First-principles data

monoclinic P2S3 (diphosphorus trisulfide) (space group P2/c) by r²SCAN+rVV10 => formation energy -0.18 eV/atom [expt.: P2S3 (phase not stated): formation enthalpy -19.2 kcal/mol (298 K)]
rhombohedral Zr3B3N (space group R-3m) by r2SCAN meta-GGA => formation energy -1.23 eV/atom
PtV2Se6 (space group C2/m) by r²SCAN+rVV10 => formation energy -0.63 eV/atom
tetragonal RbSrSb (space group P4/nmm) by r2SCAN meta-GGA => formation energy -0.96 eV/atom